- PbGeAsO₆ (P312, trigonal): r2SCAN+rVV10 plasma frequency along the a axis 2.59 eV, Drude plasma frequency for E ∥ b 2.59 eV, plasma frequency ω_p along c 3.52 eV, largest principal value of the plasma frequency tensor 3.52 eV
- Sr₂AuP (Fm-3m, cubic): r2SCAN+rVV10 bulk modulus 52 GPa
- (110)-oriented Si₄C₃ surface (I2₁3, cubic): DFT (r2SCAN) surface energy γ 2.1 J/m2
- Cs₂TiMo₃O₁₂ (P321, trigonal): DFT (r2SCAN) formation energy from the elements -2.4 eV/atom
- SrNiIn4 (Cmcm): DFT (r2SCAN) theoretical density 7.13 g/cm³, energy relative to competing phases 16 meV/atom, crystal binding energy relative to isolated atoms 3.07 eV/atom, DOS(E_F) 0.37 per eV per atom
- (010)-oriented Tl₂Sn₂S₅ surface (C2/c, monoclinic): r2SCAN+rVV10 surface energy γ 0.3 J/m2
- TiGeO₄ (Cmmm, orthorhombic), temperature: 300: Boltzmann equation in PET-MAD, on a structure that the potential relaxed and DFT didn't κ_C/(κ_P + κ_C) at room temperature (phonon BTE, ML potential) 2.89 %, four-phonon scattering rate normalized to the total rate for heat-carrying phonons at room temperature (BTE with MLP force constants) 7.0 %, mean free path above which phonons carry half of the heat at room temperature (Boltzmann transport, machine-learned potential) 21.4 nm, a-axis lattice thermal conductivity at room temperature (BTE, machine-learned potential) 15.76 W/(m K), MLIP-based phonon thermal conductivity in the b direction at room temperature from Boltzmann transport theory 12.71 W/(m K), κ_L,c(300 K) from MLIP + phonon BTE 25.04 W/(m K)
- La₃Y₉Sc₇Ga₁₂SbO₄₈ (R3, rhombohedral): TASK computed TASK band gap indirectness (E_dir − E_g) 0.07 eV
- monoclinic La₂CoMnO₆: r2SCAN+U DOS effective mass of electrons m_de 1.28 mₑ, hole DOS mass 1.59 mₑ, minimum interband spacing to the next-higher band over near-edge electron states 0.00 eV, smallest principal value of the conduction-band effective mass tensor 1.16 mₑ, electron effective mass in the heaviest direction 1.81 mₑ, absolute CBM offset between spin channels 0.86 eV
- CaGa2N2 (Pnnm): hybrid DFT (HSE06) valence band complexity factor N_v*K* from HSE06 2.3, smallest principal hole effective mass (HSE06) 0.28 mₑ, m_h* in the heaviest direction (HSE06) 0.96 mₑ, HSE06 minimum direct VB1–VB2 splitting near the VBM 1.39 eV, assured valence-band Fermi surface complexity factor N_v*K* from HSE06 2.3, assured hole density-of-states effective mass (HSE06) 0.80 mₑ
- TlFeF4 (P21/m): HSE06, on the structure from r2SCAN+U ion-clamped dielectric constant 2.86
- Sc₅Sb₄Se (I4/m, tetragonal): DFT (r2SCAN) V/N 24 Å³ per atom
- BaTiSb (P4/nmm): DFT (r2SCAN) formation energy from the elements -0.8 eV/atom
- NbVZn₄Ga₂ (P4/mmm, tetragonal): DFT (r2SCAN) computed band-gap energy 0.0 eV
- SrIn₂P₂ (P6₃/mmc, hexagonal): r2SCAN+rVV10 theoretical density 4.83 g/cm³, energy relative to competing phases -72 meV/atom, crystal binding energy relative to isolated atoms 3.65 eV/atom
- RuIr₂ZnGa₂Ge₂ (Pnna, orthorhombic): DFT (r2SCAN) rigidity modulus 85 GPa, Young modulus 220 GPa
- Pt4ZnSi3 (R3), (01-12) surface: DFT (PBEsol) surface energy γ 1.2 J/m2
- SrTaNbO₄ (Pmc2₁, orthorhombic): hybrid DFT (HSE06) magnetic moment per atom 0.0 μB per atom
- KMn₂FeO₆ (P-31m, trigonal): r2SCAN+U (remark: the magnetic order is undecided) largest atomic magnetic moment 3.94 μB, magnetization 0.08 T, energy change from FM to the most stable non-FM ordering -41 meV per magnetic atom
- (0001)-oriented K₄Dy₃BiSe₈ surface (R-3m, rhombohedral): DFT (r2SCAN) surface energy γ 0.5 J/m2
- Ag2CuO4 (P21/c): r2SCAN+U largest atomic magnetic moment 0.62 μB, magnetization 0.00 T, energy change from FM to the most stable non-FM ordering -21.6 meV per magnetic atom
- Ti4RuOs3 (R-3m): DFT (r2SCAN) V/N 15 Å³ per atom
- Li2PdSi (P63/mmc): DFT (r2SCAN) theoretical density 3.95 g/cm³, energy relative to competing phases 122 meV/atom, crystal binding energy relative to isolated atoms 3.41 eV/atom, DOS(E_F) 0.51 per eV per atom
- Mg₃V₂O₇(OH)₂ (P-3m1, trigonal): r2SCAN+U rigidity modulus 33.2 GPa, Young modulus 85 GPa
- CsNaGd2S4 (R-3m), temperature: 300: r2SCAN+rVV10 4ph scattering rate Γ_4ph normalised by the total rate for heat-carrying modes at room temperature (BTE with r2SCAN force constants) 10.6 %, phonon MFP at 50% of cumulative κ_L at room temperature from the Boltzmann transport equation with r2SCAN 20.3 nm
- TiTaB₂ (Pmmm, orthorhombic): DFT (r2SCAN) bulk modulus 247 GPa
- Rb₂CuOsO₆ (I4/mmm, tetragonal): r2SCAN+U energy change from FM to the most stable non-FM ordering -40 meV per magnetic atom
- TaVO₄ (P4₂, tetragonal): r2SCAN+U formation energy from the elements -3.0 eV/atom
- ordered AgIn₀.₅Ga₀.₅TeSe (C2, monoclinic): hybrid DFT (HSE06) computed band-gap energy 1.1 eV
- Co7Si6O12Cl14 (P-3): r2SCAN+U+rVV10 largest atomic magnetic moment 2.66 μB, magnetization 0.00 T, energy change from FM to the most stable non-FM ordering -1 meV per magnetic atom
- NaCu₃S₃ (P6₃/mmc, hexagonal): r2SCAN+rVV10 formation energy from the elements -0.5 eV/atom
- WSeS (P-6m2, hexagonal), carriers: electrons: full matrix elements in PBEsol, on HSE06's bands full-matrix-element electron mobility 300 cm²/(V s)